{"compound": "amorphous HfO₂ (6.7 OH per nm²) after substitution of F for OH at 6.7 per nm²", "system": "recoil ejection of HfF from the surface, one trajectory at a recoil energy of 25.7 eV, collective outward-normal kick to HfF including bridging ligands, 4 Hf-O, 2 Hf-F and 1 F-Hf surface bonds, Hf 3.49 Å below the highest atom, 1.19 nm² cell, 0 K", "method": "r2SCAN molecular dynamics", "remark": "a learned potential made the glass", "potential energy change at 237.01 fs [eV]": 15.81, "potential energy change at 269.33 fs [eV]": 15.44, "potential energy change at 302.95 fs [eV]": 16.91}